{"formula": "Si3N4 on the polar faces of Al0.25Ga0.75N", "case": "Ga atom (bonded to 4 N at 1.94 to 1.97 Å; 5.8 Å into the Al0.25Ga0.75N from the interface at the metal face (0001) of Al0.25Ga0.75N) in a stack", "xc": "HSE06 ΔSCF", "remark": "atoms' shifts narrowly missed their lab check; one small model of the interface", "Ga 2p BE shift (reference: mean peak position inside the Al0.25Ga0.75N) [eV]": 0.00}
{"formula": "non-crystalline In–Ga–Zn oxide with [In]:[Ga]:[Zn] = 1:3:2", "case": "nearest metal to an H on metal at interstitial H (charge -1)", "xc": "HSE06 ΔSCF on r2SCAN geometries", "remark": "not checked against measurements; a learned potential made the glass; without the cell's charged background, about 0.2 eV higher per unit of positive charge; some sites include a lasting rearrangement of the glass; most sites probably have a lower form", "Ga 2p core-level shift (CLS) averaged over 6 Ga sites and referenced to the mean Ga binding energy in the defect-free film [eV]": -0.34, "Ga 2p BE shift vs. the defect-free film's Ga mean (lowest of 6 Ga sites) [eV]": -0.78, "Ga 2p chemical shift with respect to the average Ga 2p binding energy in the defect-free film, highest of 6 sites where that atom is gallium [eV]": 0.07, "ΔBE(Ga 2p) vs. the defect-free film's Ga mean, avg. of the 3 sites bonded to 3 O + 1 H [eV]": -0.43, "ΔBE(Ga 2p) vs. the defect-free film's Ga mean, avg. of the 3 sites bonded to 4 O + 1 H [eV]": -0.26, "In 3d core-level shift (CLS) averaged over 4 In sites and referenced to the mean In binding energy in the defect-free film [eV]": -0.10}
{"formula": "InGaZnO4 in a low-density amorphous state at 5.24 g/cm³", "case": "Ga atom (neighbours O at 1.83, 1.86, 1.87 and 1.93 Å; nearest metal Zn at 2.96 Å; 3.72 Å from the defect) at an O vacancy (charge +2; the missing O was bonded to 1 In and 2 Ga; nearest metals Ga at 1.9 Å, Ga at 2.0 Å, In at 2.6 Å, In at 3.0 Å and Zn at 3.5 Å)", "xc": "r2SCAN ΔSCF", "remark": "not checked against measurements; a learned potential made the glass; without the cell's charged background, about 0.2 eV higher per unit of positive charge", "gallium 2p core-level binding energy minus its mean value in the film without defects [eV]": 0.63}
{"formula": "SiO2 on the polar faces of GaN", "case": "Ga atom (bonded to 3 O at 1.80 to 1.83 Å and 1 N at 1.98 Å; 1.2 Å into the amorphous SiO2 from the interface at the N face (000-1) of GaN) in a stack", "xc": "HSE06 ΔSCF", "remark": "atoms' shifts narrowly missed their lab check; one small model of the interface; includes this model's interface dipole", "Ga 2p BE shift (reference: mean peak position inside the GaN) [eV]": 0.21}
{"formula": "amorphous ternary oxide containing indium and gallium in a mole ratio of 1 to 2", "case": "Ga atom (neighbours O at 1.79, 1.80, 1.93 and 1.96 Å; nearest metal Ga at 3.05 Å; 2.15 Å from the defect) at an O vacancy (charge +2; the missing O was bonded to 1 In and 2 Ga; nearest metals In at 1.9 Å, Ga at 2.0 Å, Ga at 2.1 Å, In at 3.3 Å and In at 3.4 Å)", "xc": "r2SCAN ΔSCF", "remark": "not checked against measurements; a learned potential made the glass; includes a lasting rearrangement of the glass; without the cell's charged background, about 0.2 eV higher per unit of positive charge", "gallium 2p core-level binding energy minus its mean value in the film without defects [eV]": 0.31}
{"formula": "amorphous ternary oxide containing indium and gallium in a mole ratio of 1 to 1", "case": "Ga atom (with a share of the trapped electrons; neighbours O at 1.92, 1.99, 2.06 and 2.16 Å; nearest metal Ga at 2.56 Å; 1.7 Å from the defect) at an O vacancy (charge 0; the missing O was bonded to 1 In and 2 Ga; nearest metals Ga at 1.7 Å, Ga at 1.7 Å, In at 2.5 Å, In at 2.9 Å and Ga at 3.2 Å)", "xc": "r2SCAN ΔSCF", "remark": "not checked against measurements; a learned potential made the glass", "gallium 2p core-level binding energy minus its mean value in the film without defects [eV]": -0.39}
{"formula": "amorphous In-Ga-Zn oxide (In:Ga:Zn = 3:1:1)", "case": "Ga atom (neighbours O at 1.81, 1.85, 1.87 and 1.95 Å; nearest metal In at 2.96 Å), defect-free, quenched sample 4", "xc": "LAK ΔSCF on r2SCAN geometries", "remark": "not checked against measurements; a learned potential made the glass", "gallium 2p core-level binding energy minus its mean value in the film without defects [eV]": 0.53}
{"formula": "non-crystalline In–Ga–Zn oxide with [In]:[Ga]:[Zn] = 1:4:1", "case": "Ga atom (neighbours O at 1.82, 1.87 and 1.94 Å; H at 1.56 Å; nearest metal Zn at 3.02 Å; 1.56 Å from the defect) at an O vacancy holding two H (charge +2; as one H on metal and a hydroxyl; the missing O was bonded to 3 Ga; nearest metals Ga at 1.8 Å, Ga at 2.4 Å, Ga at 2.8 Å, Ga at 2.9 Å and Ga at 3.1 Å)", "xc": "HSE06 ΔSCF on r2SCAN geometries", "remark": "not checked against measurements; a learned potential made the glass; without the cell's charged background, about 0.2 eV higher per unit of positive charge", "gallium 2p core-level binding energy minus its mean value in the film without defects [eV]": -0.01}
{"formula": "amorphous In-Ga-Zn oxide (In:Ga:Zn = 4:2:3)", "case": "Ga atom (with a share of the trapped electrons; neighbours O at 1.89, 1.91 and 1.91 Å; nearest metal Zn at 2.71 Å; 1.69 Å from the defect) at an O vacancy (charge 0; the missing O was bonded to 1 In, 1 Ga and 2 Zn; nearest metals Ga at 1.7 Å, Zn at 1.9 Å, Zn at 2.0 Å, In at 2.9 Å and Ga at 3.2 Å)", "xc": "HSE06 ΔSCF on r2SCAN geometries", "remark": "not checked against measurements; a learned potential made the glass", "gallium 2p core-level binding energy minus its mean value in the film without defects [eV]": -0.15}
{"formula": "amorphous Ga2O3", "case": "Ga atom (with a share of the trapped electrons; neighbours O at 1.87, 1.90 and 1.94 Å; nearest metal Ga at 2.39 Å; 4.55 Å from the defect) at interstitial H (charge -1; as a hydroxyl; nearest metals Ga at 2.5 Å, Ga at 2.5 Å, Ga at 2.8 Å, Ga at 3.0 Å and Ga at 3.0 Å)", "xc": "r2SCAN ΔSCF", "remark": "not checked against measurements; a learned potential made the glass; metals trap two of the electrons, and in HSE06 such forms are almost never as stable as charge +1; includes a lasting rearrangement of the glass; without the cell's charged background, about 0.2 eV higher per unit of positive charge", "gallium 2p core-level binding energy minus its mean value in the film without defects [eV]": -0.29}
{"formula": "non-crystalline In–Ga–Zn oxide with [In]:[Ga]:[Zn] = 1:2:1", "case": "Ga atom (neighbours O at 1.85, 1.88, 1.89 and 1.92 Å; nearest metal Zn at 2.77 Å; 2.91 Å from the defect) at an O vacancy (charge +2; the missing O was bonded to 1 In and 2 Ga; nearest metals In at 1.8 Å, Ga at 2.1 Å, Ga at 2.9 Å, Zn at 3.2 Å and Ga at 3.3 Å)", "xc": "HSE06 ΔSCF on r2SCAN geometries", "remark": "not checked against measurements; a learned potential made the glass; without the cell's charged background, about 0.2 eV higher per unit of positive charge", "gallium 2p core-level binding energy minus its mean value in the film without defects [eV]": 0.19}
{"formula": "Al2O3 on the Ga-terminated GaAs(001) surface", "case": "Ga atom (bonded to 3 O at 1.93 to 2.09 Å and 2 As at 2.58 to 2.64 Å; 0.1 Å into the GaAs from the interface) in a stack", "xc": "PBEsol ΔSCF on HSE06 geometries", "remark": "atoms' shifts narrowly missed their lab check; one small model of the interface", "Ga 2p BE shift (reference: mean peak position inside the GaAs) [eV]": 0.40, "initial-state component of the gallium 2p chemical shift from the mean peak position inside the GaAs [eV]": -0.39, "core-hole screening contribution to the Ga 2p shift with respect to the average line in the interior of the GaAs [eV]": 0.79}